Simulation summary

LDA predicts that the (0001) face of tellurium (Te) (space group P3121, no. 152) (8.0-Å-thick slab) (remark: doubtful) has a surface energy σ of 0.81 J m-2.
GGA-PBEsol predicts that the (11-20) surface of RuIr (space group P-6m2) (5.4 Å film) has a surface energy σ of 3.73 J m-2.
PW91 gives the (100) surface of Ge3Si2C (space group Imm2) (9.1 Å film) (remark: doubtful: it includes the strain energy of another functional's geometry) a surface energy σ of 1.09 J m-2.
GGA-PBE predicts that the (110) surface of PdSe2 (space group Pa-3) (4.4 Å film) has a surface energy σ of 0.50 J m-2.
GGA-PBEsol predicts that the (101) face of Ni2S2Tl (space group I4/mmm, no. 139) (7.1-Å-thick slab) has a surface energy σ of 0.50 J m-2.
GGA-PBEsol predicts that the (11-20) face of HfN2Ti (space group P-6m2, no. 187) (4.5-Å-thick slab) has a surface energy σ of 2.90 J m-2.
GGA-PBEsol gives the (100) face of nickel monoaluminide (NiAl) (space group C2/m, no. 12) (10.7-Å-thick slab) a surface energy σ of 2.12 J m-2.
SevenNet-l3i5+D3(BJ) (machine-learned potential) gives the (010) surface of InGa3As4 (space group Cm) (8.2 Å film) a surface energy σ of 0.69 J m-2.
GGA-PBE gives the (100) face of SeTe (space group C2, no. 5) (16.5-Å-thick slab) a surface energy σ of 0.35 J m-2.
GGA-PBE gives the (11-20) surface of silver subfluoride (Ag2F) (space group P-3m1) (4.6 Å film) a surface energy σ of 0.63 J m-2.
GGA-PBEsol gives the (100) face of AsTeTi (space group Immm, no. 71) (7.1-Å-thick slab) a surface energy σ of 1.24 J m-2.
MACE-MPA-0 (machine-learned potential) gives the (100) face of P2TaV (space group Imm2, no. 44) (4.8-Å-thick slab) a surface energy σ of 2.31 J m-2.
GGA-PBEsol predicts that the (001) face of face-centered cubic elemental silver (10.1-Å-thick slab) has a surface energy σ of 1.10 J m-2. In the lab, Ag (Fm-3m) shows a mean surface energy of 1.14 J/m².
GGA-PBE gives the (001) face of MnO4V (space group P21/c, no. 14) (9.8-Å-thick slab) a surface energy σ of 0.81 J m-2.
PBE+D3(BJ) predicts that the (11-20) face of zinc silicon nitride (ZnSiN2) (space group R3m, no. 160) (4.5-Å-thick slab) (remark: doubtful: it includes the strain energy of another functional's geometry) has a surface energy σ of 1.74 J m-2.
LDA gives the (110) face of zinc-blende ZnS (space group F-43m, no. 216) (11.4-Å-thick slab) (remark: doubtful: it includes the strain energy of another functional's geometry) a surface energy σ of 0.76 J m-2.
PET-OMat-S (machine-learned potential) predicts that the (11-20) face of Al3As5Ga2 (space group Cm, no. 8) (6.0-Å-thick slab) has a surface energy σ of 0.68 J m-2.
PET-OMAD-S (machine-learned potential) predicts that the (010) face of C4CaMg (space group Cm, no. 8) (5.5-Å-thick slab) has a surface energy σ of 0.60 J m-2.
GGA-PBE predicts that the (100) face of Si4TaW (space group Cmmm, no. 65) (4.6-Å-thick slab) has a surface energy σ of 2.10 J m-2.
r²SCAN predicts that the (100) face of HfNiSi2 (space group Pmn21, no. 31) (3.8-Å-thick slab) (remark: doubtful: it includes the strain energy of another functional's geometry) has a surface energy σ of 1.55 J m-2.
MEAM (force field) predicts that the (10-11) surface of PdNi (space group R-3m) (4.6 Å film) has a surface energy σ of 1.57 J m-2.
GGA-PBE predicts that the (100) face of C3N3Nb4V2 (space group C2/m, no. 12) (13.7-Å-thick slab) (remark: doubtful: it includes the strain energy of another functional's geometry) has a surface energy σ of 2.32 J m-2.
GGA-PBE gives the (110) face of CoNiSi2 (space group Pmm2, no. 25) (6.6-Å-thick slab) a surface energy σ of 1.25 J m-2.
SevenNet-l3i5 (machine-learned potential) predicts that the (100) surface of orthorhombic MgSiN2 (space group Pna21) (8.0 Å film) has a surface energy σ of 1.89 J m-2.